Q: What does PET-OMAD-S (machine-learned potential) give for ordered Mo0.25W0.75N [#38]?
A: The frequency of the lowest Γ-point optical mode (negative values denote imaginary frequencies) is 111.1 cm⁻¹.

Task: estimate the HSE06 result for TaPt2 [#71] (+2.4% shear strain between [100] and [010]).
Answer: frequency of the lowest Γ-point optical mode (negative values denote imaginary frequencies) 108.0 cm⁻¹